Relaxed structures from a DFT study of S on N's site at the threading mixed (a+c) dislocation in AlN (P63mc)

They can include metastable forms and reference structures, such as a clean host or a free molecule. Learned potentials proposed many of the starting structures, and made any amorphous part.

The defect in the dipole's cell (Al336N335S, charge +1), relaxed in r2SCAN:
672
Lattice="18.421 -18.8895 1.8583 18.7425 18.8895 -2.6399 0 0 9.9566" pbc="T T T"
N 22.888 11.659 -1.552
N 16.701 11.749 -1.482
Al 27.505 7.236 -1.399
N 19.824 11.701 -1.436
N 15.287 14.516 -1.382
Al 25.934 9.862 -1.27
N 18.455 14.422 -1.263
N 21.547 14.378 -1.292
Al 24.432 7.215 -1.073
Al 13.498 9.944 -1.15
Al 26.07 4.579 -1.049
Al 15.108 7.206 -1
Al 22.869 9.877 -1.002
Al 24.455 12.526 -1.025
N 20.377 17.097 -0.989
N 17.291 17.155 -0.986
Al 18.253 7.218 -0.886
Al 21.36 7.207 -0.911
Al 16.65 9.925 -0.947
Al 19.78 9.899 -0.898
Al 15.134 12.661 -0.946
Al 31.375 1.258 -0.753
Al 27.88 2.031 -0.777
Al 16.828 4.517 -0.797
Al 19.947 4.522 -0.767
Al 23.023 4.525 -0.841
Al 18.293 12.602 -0.806
Al 21.398 12.572 -0.832
Al 34.489 0.962 -0.666
Al 24.833 1.847 -0.669
Al 29.569 -0.502 -0.558
Al 18.676 1.82 -0.575
Al 21.759 1.819 -0.597
Al 16.944 15.332 -0.619
Al 20.058 15.283 -0.59
Al 23.585 -0.886 -0.374
Al 26.656 -0.816 -0.389
N 31.916 4.624 -0.309
Al 18.897 18.005 -0.288
Al 25.457 -3.575 -0.099
Al 9.437 0.453 -0.076
Al 33.481 3.696 -0.146
N 30.395 -4.279 -0.014
Al 6.547 0.776 0.049
N 7.099 4.415 -0.016
Al 28.648 -3.474 0.118
Al 3.491 0.864 0.054
Al 27.193 -6.252 0.195
Al 13.181 -3.679 0.236
N 8.84 7.101 0.306
Al 5.435 3.536 0.385
S 29.121 4.483 0.424
N 10.377 4.27 0.481
N 27.446 7.259 0.489
N 10.411 9.92 0.464
Al 30.36 -6.13 0.552
N 8.715 -4.663 0.632
Al 8.622 3.433 0.601
N 25.89 9.888 0.615
Al 11.771 -6.366 0.714
Al 7.201 6.207 0.702
N 11.967 7.118 0.656
N 7.171 -7.273 0.791
N 26.011 4.544 0.849
N 24.417 7.209 0.815
N 13.521 9.949 0.767
N 32.623 -1.568 0.884
N 15.124 7.195 0.913
N 22.847 9.889 0.89
N 24.405 12.563 0.863
Al 10.263 -9.011 0.989
Al 10.271 -3.869 0.999
Al 31.033 3.499 0.994
N 13.676 4.412 0.964
Al 10.366 6.124 1.045
Al 29.068 6.609 0.987
N 18.264 7.212 1.017
N 21.36 7.205 0.985
Al 27.461 9.037 1.048
N 16.66 9.929 0.96
N 19.774 9.908 1.002
N 15.151 12.678 0.964
Al 32.212 -3.411 1.078
N 27.862 1.87 1.134
N 16.849 4.497 1.11
N 19.961 4.51 1.132
N 23.012 4.515 1.051
N 18.28 12.622 1.096
N 21.367 12.597 1.065
Al 8.743 -6.409 1.204
N 5.813 -4.574 1.16
N 34.484 1.031 1.25
N 31.348 1.55 1.171
N 24.856 1.822 1.239
Al 11.94 8.972 1.2
N 29.564 -0.549 1.323
N 12.5 1.61 1.327
N 15.606 1.763 1.315
N 18.7 1.803 1.327
N 21.784 1.804 1.305
Al 25.98 6.344 1.322
N 20.007 15.319 1.311
N 16.903 15.36 1.285
Al 13.555 6.258 1.419
Al 24.403 8.99 1.375
Al 13.519 11.782 1.361
N 7.787 -1.968 1.494
N 20.53 -0.908 1.539
N 23.612 -0.906 1.529
N 26.665 -0.885 1.51
Al 12.158 3.438 1.54
Al 27.377 3.564 1.547
Al 22.916 6.314 1.549
Al 15.074 9.023 1.459
Al 22.903 11.656 1.536
N 4.716 -1.837 1.596
N 11.315 -1.336 1.63
N 14.353 -0.996 1.635
N 17.444 -0.918 1.572
Al 34.262 -0.809 1.594
Al 24.542 3.628 1.649
Al 16.709 6.316 1.597
Al 19.83 6.316 1.635
Al 18.216 9.016 1.579
Al 21.324 8.995 1.552
Al 16.688 11.729 1.588
Al 19.821 11.689 1.643
N 18.847 18.049 1.61
N 22.328 -14.388 1.709
N 19.22 -14.34 1.724
Al 7.376 -3.748 1.723
N 22.353 -3.623 1.743
Al 31.314 -0.535 1.734
Al 15.316 3.583 1.718
Al 15.258 14.458 1.679
N 19.252 -3.614 1.76
N 25.481 -3.613 1.809
N 9.411 0.484 1.787
Al 18.439 3.615 1.778
Al 21.521 3.613 1.758
N 33.33 3.786 1.761
Al 18.434 14.391 1.811
Al 21.533 14.356 1.791
Al 18.837 -17.987 1.932
N 16.2 -14.261 1.883
N 20.939 -11.686 1.873
N 24.085 -11.736 1.932
N 22.556 -9.022 1.939
N 20.947 -6.318 1.882
N 24.071 -6.329 1.923
N 16.182 -3.631 1.867
N 6.555 0.816 1.939
Al 23.35 0.907 1.949
Al 26.408 0.913 1.897
Al 29.479 1.278 1.9
N 17.846 -11.64 1.973
N 19.439 -8.99 1.963
N 17.852 -6.306 1.966
Al 4.383 -3.645 1.971
N 28.671 -3.485 2.016
Al 14.126 0.834 2.01
N 3.507 0.894 1.952
Al 17.195 0.898 1.993
Al 20.274 0.904 1.98
N 16.354 -8.976 2.137
N 25.701 -9.029 2.063
N 27.223 -6.266 2.105
N 13.156 -3.758 2.103
Al 33.083 1.995 2.061
Al 17.281 17.113 2.091
Al 20.356 17.069 2.088
Al 20.743 -15.3 2.209
N 14.789 -6.333 2.19
Al 19.02 -1.803 2.214
Al 22.102 -1.807 2.192
Al 25.186 -1.797 2.208
Al 28.29 -1.657 2.202
Al 11.171 0.522 2.174
Al 17.692 -15.267 2.292
N 14.78 -11.611 2.269
Al 15.95 -1.822 2.285
Al 9.479 -1.48 2.329
Al 6.335 -1.019 2.273
Al 3.234 -0.927 2.325
N 5.453 3.571 2.292
Al 19.385 -12.58 2.449
Al 22.481 -12.618 2.424
Al 20.82 -4.509 2.384
Al 23.936 -4.512 2.41
Al 12.899 -1.967 2.395
Al 20.991 -9.903 2.515
N 13.29 -8.956 2.456
Al 19.413 -7.198 2.53
Al 22.512 -7.217 2.501
N 30.409 -6.132 2.474
Al 17.747 -4.503 2.458
N 8.635 3.436 2.491
Al 16.338 -12.528 2.649
Al 17.912 -9.874 2.623
Al 24.111 -9.932 2.56
Al 25.652 -7.201 2.608
N 11.721 -6.341 2.593
Al 27.118 -4.425 2.559
Al 8.189 1.593 2.646
N 7.228 6.225 2.611
N 11.763 -11.566 2.679
Al 16.354 -7.197 2.698
Al 14.725 -4.543 2.657
Al 5.108 1.741 2.651
Al 2.027 1.799 2.652
N 30.491 3.741 2.72
Al 27.251 -9.947 2.755
N 10.144 -3.664 2.771
N 28.97 6.408 2.828
Al 14.854 -9.85 2.889
N 10.216 -8.995 2.872
Al 28.803 -7.122 2.869
Al 31.996 4.713 2.935
N 27.421 8.995 2.931
Al 13.306 -12.526 3.039
Al 13.309 -7.191 3.017
N 32.164 -3.419 2.96
Al 7.102 4.375 3.047
N 10.421 6.125 2.967
N 8.688 -6.363 3.083
Al 11.705 -4.549 3.105
Al 30.433 -4.304 3.072
N 11.975 8.962 3.116
N 25.93 6.314 3.207
Al 11.824 -9.817 3.275
N 27.488 3.648 3.347
N 13.583 6.243 3.329
N 24.37 8.971 3.264
N 13.545 11.792 3.278
N 12.141 3.448 3.432
N 22.885 6.284 3.444
Al 8.811 7.088 3.367
N 15.093 9.021 3.37
N 21.309 8.986 3.448
N 22.888 11.66 3.426
Al 10.267 -7.238 3.456
N 34.224 -0.764 3.482
N 24.526 3.589 3.539
Al 29.058 4.636 3.452
N 16.707 6.302 3.503
N 19.811 6.297 3.535
N 18.216 9.015 3.482
Al 10.383 9.911 3.526
N 16.702 11.746 3.496
N 19.825 11.7 3.542
N 7.277 -3.666 3.589
N 31.31 -0.502 3.584
N 15.297 3.561 3.625
Al 10.421 4.297 3.566
Al 27.47 7.262 3.596
N 15.29 14.506 3.594
Al 8.833 -4.622 3.749
N 18.41 3.589 3.682
N 21.488 3.58 3.657
Al 11.948 7.126 3.716
Al 25.93 9.869 3.715
N 18.456 14.42 3.715
N 21.546 14.378 3.686
N 18.847 -17.951 3.835
N 23.312 0.872 3.848
N 26.396 0.92 3.79
N 29.495 1.278 3.778
Al 13.498 9.943 3.829
Al 7.213 -7.248 3.889
N 4.315 -3.6 3.863
N 14.1 0.799 3.905
N 17.16 0.864 3.892
N 20.234 0.87 3.881
N 33.036 2.053 3.922
Al 24.424 7.217 3.905
Al 32.634 -1.651 3.956
N 11.152 0.552 4.049
Al 13.652 4.453 4.026
Al 26.016 4.594 3.965
Al 15.108 7.205 3.978
Al 16.65 9.923 4.031
Al 22.867 9.878 3.976
Al 24.453 12.528 3.954
Al 15.135 12.657 4.033
N 17.293 17.149 3.993
N 20.377 17.097 3.99
N 20.745 -15.272 4.112
N 18.98 -1.837 4.112
N 22.066 -1.839 4.093
N 25.159 -1.82 4.109
N 28.255 -1.701 4.094
Al 23.01 4.525 4.147
Al 18.252 7.218 4.092
Al 21.357 7.207 4.069
Al 19.78 9.899 4.081
Al 21.398 12.573 4.147
N 17.654 -15.232 4.189
N 15.908 -1.862 4.181
N 9.423 -1.381 4.231
N 6.276 -0.966 4.175
N 3.177 -0.88 4.225
Al 27.865 1.976 4.224
Al 16.827 4.517 4.181
Al 19.943 4.522 4.213
Al 18.293 12.601 4.172
N 19.375 -12.563 4.346
N 22.49 -12.596 4.327
Al 5.825 -4.594 4.257
N 20.791 -4.532 4.284
N 23.923 -4.529 4.317
N 12.88 -2.022 4.273
Al 34.498 0.971 4.336
Al 31.386 1.27 4.287
Al 24.822 1.842 4.316
N 20.983 -9.896 4.414
N 19.386 -7.208 4.426
N 22.503 -7.222 4.405
N 17.704 -4.531 4.351
Al 12.501 1.675 4.398
Al 15.587 1.793 4.389
Al 18.674 1.82 4.403
Al 21.754 1.818 4.384
Al 16.944 15.328 4.358
Al 20.057 15.283 4.388
N 16.305 -12.513 4.534
N 17.885 -9.871 4.515
N 24.121 -9.926 4.467
N 25.663 -7.21 4.521
N 14.662 -4.582 4.541
N 27.12 -4.452 4.475
Al 29.577 -0.512 4.453
N 8.137 1.655 4.537
N 5.064 1.788 4.55
Al 17.376 -17.045 4.568
N 16.31 -7.207 4.586
Al 7.735 -2.042 4.592
Al 17.424 -0.894 4.649
Al 20.504 -0.892 4.616
Al 23.584 -0.889 4.606
Al 26.653 -0.831 4.603
N 1.979 1.842 4.551
N 27.279 -9.955 4.672
Al 4.687 -1.868 4.674
Al 11.287 -1.213 4.724
Al 14.339 -0.952 4.711
Al 18.894 18.006 4.69
Al 19.246 -14.372 4.806
Al 22.347 -14.418 4.783
N 14.812 -9.841 4.773
N 28.837 -7.136 4.787
Al 19.237 -3.596 4.839
Al 22.329 -3.607 4.817
N 31.97 4.75 4.762
N 13.263 -12.463 4.928
N 13.244 -7.225 4.902
Al 25.456 -3.582 4.882
Al 9.437 0.452 4.903
Al 33.459 3.704 4.921
Al 16.201 -14.309 4.969
Al 20.953 -11.7 4.951
Al 24.08 -11.749 5.002
Al 19.45 -8.988 5.044
Al 22.55 -9.02 5.014
Al 17.858 -6.29 5.05
Al 20.939 -6.307 4.96
Al 24.052 -6.314 4.998
N 11.62 -4.629 4.974
N 30.395 -4.285 4.965
Al 16.179 -3.604 4.953
Al 6.547 0.776 5.028
Al 3.491 0.864 5.033
N 7.098 4.415 4.962
Al 17.881 -11.657 5.063
Al 25.68 -9.03 5.13
Al 28.65 -3.477 5.103
N 11.748 -9.866 5.16
Al 16.385 -8.964 5.226
Al 27.193 -6.253 5.174
Al 13.181 -3.679 5.215
Al 14.844 -11.6 5.344
N 10.206 -7.272 5.336
Al 14.809 -6.312 5.285
N 28.96 4.676 5.326
N 8.84 7.102 5.284
Al 5.434 3.536 5.363
N 10.411 9.92 5.443
Al 30.36 -6.133 5.531
N 10.377 4.27 5.46
N 27.429 7.267 5.469
Al 13.325 -8.967 5.556
N 8.716 -4.662 5.61
Al 8.622 3.433 5.58
Al 30.569 3.923 5.613
N 11.967 7.118 5.634
N 25.895 9.888 5.6
Al 11.77 -6.363 5.693
Al 7.2 6.207 5.681
N 13.521 9.949 5.745
Al 11.82 -11.593 5.822
N 7.168 -7.269 5.769
N 26.014 4.576 5.829
N 24.408 7.216 5.793
N 24.406 12.563 5.842
N 32.622 -1.593 5.857
N 13.676 4.411 5.943
Al 29.022 6.442 5.861
N 15.124 7.195 5.891
N 16.66 9.928 5.938
N 22.845 9.891 5.868
N 15.152 12.676 5.943
Al 10.257 -9.008 5.965
Al 10.271 -3.867 5.978
N 23.028 4.511 6.037
Al 10.366 6.124 6.023
N 18.264 7.211 5.996
N 21.359 7.204 5.964
Al 27.47 9.026 6.035
N 19.774 9.907 5.98
N 21.366 12.598 6.043
N 5.812 -4.573 6.138
Al 32.216 -3.418 6.055
N 27.925 1.943 6.09
N 16.85 4.497 6.089
N 19.965 4.509 6.112
N 18.281 12.621 6.074
Al 8.742 -6.407 6.182
N 34.505 1.019 6.232
N 31.434 1.347 6.185
N 24.864 1.826 6.212
Al 11.94 8.973 6.178
N 29.55 -0.543 6.319
N 12.5 1.61 6.306
N 15.606 1.763 6.293
N 18.701 1.802 6.306
N 21.787 1.803 6.284
Al 27.569 3.73 6.321
Al 25.973 6.363 6.307
Al 13.519 11.783 6.339
N 20.007 15.318 6.289
N 16.904 15.355 6.263
Al 13.555 6.258 6.397
Al 15.074 9.023 6.437
Al 24.401 8.994 6.353
N 17.324 -17 6.463
N 7.787 -1.968 6.472
N 20.529 -0.908 6.517
N 23.609 -0.902 6.505
N 26.666 -0.847 6.494
Al 12.159 3.438 6.518
Al 22.917 6.312 6.528
Al 21.325 8.994 6.531
Al 22.903 11.657 6.515
N 4.715 -1.836 6.574
N 11.315 -1.336 6.608
N 14.353 -0.996 6.614
N 17.443 -0.918 6.55
Al 34.256 -0.814 6.565
Al 24.587 3.632 6.631
Al 16.709 6.316 6.576
Al 19.83 6.315 6.614
Al 18.216 9.016 6.558
Al 16.688 11.728 6.566
Al 19.822 11.689 6.621
N 18.845 18.047 6.588
N 22.326 -14.388 6.686
N 19.214 -14.338 6.699
Al 7.376 -3.747 6.702
N 19.253 -3.613 6.738
N 22.353 -3.621 6.721
Al 31.313 -0.525 6.707
Al 15.317 3.582 6.697
Al 21.532 3.611 6.736
Al 15.259 14.456 6.657
N 16.181 -3.632 6.846
N 25.484 -3.6 6.789
N 9.411 0.484 6.765
Al 18.442 3.614 6.757
N 33.44 3.756 6.783
Al 18.435 14.39 6.789
Al 21.533 14.357 6.769
Al 18.839 -17.985 6.916
N 16.164 -14.27 6.852
N 20.938 -11.687 6.851
N 24.085 -11.736 6.911
N 19.439 -8.99 6.941
N 22.556 -9.021 6.918
N 17.853 -6.304 6.944
N 20.948 -6.318 6.86
N 24.072 -6.325 6.902
Al 4.382 -3.644 6.95
N 6.556 0.816 6.917
N 3.508 0.894 6.931
Al 23.364 0.913 6.924
Al 26.461 0.983 6.861
Al 29.579 1.38 6.864
N 17.846 -11.642 6.952
N 25.7 -9.028 7.041
N 28.669 -3.48 6.998
Al 14.127 0.834 6.988
Al 17.195 0.898 6.972
Al 20.277 0.905 6.958
Al 33.047 1.98 6.993
N 16.357 -8.968 7.115
N 27.222 -6.264 7.083
N 13.155 -3.758 7.082
Al 17.278 17.109 7.065
Al 20.355 17.068 7.065
Al 20.739 -15.299 7.186
N 14.791 -11.581 7.23
N 14.787 -6.335 7.169
Al 19.02 -1.802 7.192
Al 22.103 -1.805 7.17
Al 25.191 -1.774 7.182
Al 28.287 -1.641 7.174
Al 11.171 0.521 7.152
Al 17.678 -15.26 7.262
Al 15.949 -1.822 7.263
Al 9.479 -1.479 7.307
Al 6.335 -1.018 7.251
Al 3.233 -0.926 7.303
N 5.457 3.571 7.27
Al 19.384 -12.58 7.429
Al 22.481 -12.618 7.402
N 13.279 -8.962 7.439
Al 17.748 -4.502 7.436
Al 20.821 -4.508 7.362
Al 23.939 -4.505 7.388
Al 12.899 -1.967 7.373
N 30.488 3.657 7.375
Al 20.991 -9.903 7.493
Al 24.111 -9.932 7.538
Al 19.413 -7.197 7.508
Al 22.513 -7.214 7.479
N 30.409 -6.131 7.453
Al 27.118 -4.42 7.536
N 8.637 3.436 7.469
Al 16.332 -12.528 7.619
Al 17.912 -9.874 7.6
Al 25.653 -7.199 7.587
N 11.719 -6.34 7.572
Al 14.724 -4.544 7.635
Al 8.189 1.593 7.625
Al 5.109 1.742 7.629
Al 2.028 1.8 7.629
N 7.229 6.225 7.59
N 11.756 -11.577 7.686
Al 27.251 -9.947 7.734
Al 16.356 -7.192 7.677
N 10.144 -3.663 7.75
N 28.989 6.38 7.74
N 10.209 -8.992 7.846
Al 28.803 -7.121 7.847
Al 31.996 4.584 7.778
Al 14.86 -9.834 7.868
N 32.167 -3.426 7.94
N 10.421 6.125 7.946
N 27.433 8.982 7.919
Al 13.305 -7.194 7.996
Al 30.432 -4.3 8.049
Al 7.103 4.375 8.026
Al 13.341 -12.428 8.075
N 8.687 -6.361 8.061
Al 11.705 -4.549 8.084
N 11.975 8.963 8.095
N 27.54 3.689 8.201
Al 29.156 4.591 8.184
N 25.941 6.318 8.195
N 24.371 8.97 8.242
Al 11.8 -9.825 8.265
N 13.584 6.244 8.308
Al 8.812 7.088 8.345
N 15.093 9.022 8.348
N 13.545 11.795 8.256
Al 10.264 -7.238 8.434
N 12.142 3.448 8.411
N 22.889 6.286 8.423
N 21.31 8.986 8.427
N 34.218 -0.777 8.456
N 24.55 3.594 8.522
Al 10.421 4.297 8.544
N 16.708 6.302 8.481
N 19.812 6.298 8.514
N 18.216 9.016 8.461
Al 10.384 9.912 8.504
N 7.277 -3.665 8.568
N 31.292 -0.528 8.586
N 15.298 3.562 8.603
N 21.496 3.581 8.634
Al 8.832 -4.621 8.727
N 18.413 3.589 8.66
Al 11.949 7.127 8.695
N 18.851 -17.952 8.816
N 4.315 -3.6 8.842
N 23.319 0.877 8.827
N 26.417 0.953 8.761
N 29.507 1.308 8.754
Al 7.215 -7.248 8.867
Al 32.629 -1.66 8.928
N 14.1 0.799 8.883
N 17.161 0.864 8.871
N 20.237 0.872 8.859
N 33.027 2.024 8.877
N 11.152 0.552 9.027
Al 13.653 4.453 9.004
N 20.756 -15.272 9.088
N 18.98 -1.836 9.091
N 22.067 -1.837 9.071
N 25.162 -1.807 9.083
N 28.25 -1.695 9.071
N 17.686 -15.23 9.158
Al 5.825 -4.594 9.236
N 15.909 -1.862 9.159
N 9.423 -1.381 9.21
N 6.276 -0.965 9.154
N 3.176 -0.881 9.203
N 19.381 -12.562 9.325
N 22.492 -12.595 9.305
N 17.704 -4.532 9.33
N 20.792 -4.53 9.262
N 23.925 -4.524 9.294
N 12.88 -2.023 9.252
N 20.984 -9.895 9.393
N 24.122 -9.925 9.446
N 19.387 -7.207 9.404
N 22.504 -7.22 9.383
Al 12.501 1.675 9.376
Al 15.588 1.793 9.368
Al 17.373 -17.04 9.543
N 16.312 -12.511 9.506
N 17.887 -9.869 9.492
N 25.663 -7.209 9.499
N 14.662 -4.582 9.519
N 27.119 -4.45 9.453
N 8.136 1.655 9.515
N 1.978 1.842 9.529
N 5.064 1.788 9.528
N 16.309 -7.211 9.566
Al 7.735 -2.042 9.571
Al 17.424 -0.894 9.627
Al 20.505 -0.892 9.594
N 27.28 -9.955 9.65
Al 4.686 -1.868 9.652
Al 11.287 -1.213 9.702
Al 14.339 -0.952 9.689
Al 19.261 -14.373 9.783
Al 22.353 -14.417 9.761
N 14.812 -9.859 9.756
N 28.837 -7.134 9.766
Al 19.237 -3.597 9.817
Al 22.33 -3.605 9.794
N 13.275 -12.5 9.939
Al 20.956 -11.698 9.93
N 13.247 -7.227 9.879
Al 20.939 -6.306 9.938
Al 16.179 -3.604 9.931
Al 16.25 -14.307 9.957
Al 17.884 -11.655 10.038
Al 24.081 -11.748 9.98
Al 19.451 -8.987 10.023
Al 22.551 -9.019 9.992
Al 17.858 -6.292 10.029
Al 24.053 -6.312 9.975
N 11.621 -4.63 9.953
N 11.754 -9.862 10.143
Al 25.681 -9.029 10.109
Al 16.384 -8.971 10.206
Al 14.849 -11.623 10.347
N 10.207 -7.275 10.314
Al 14.809 -6.312 10.263
Al 13.329 -8.97 10.532
Al 11.814 -11.607 10.758
N 17.321 -17 11.443
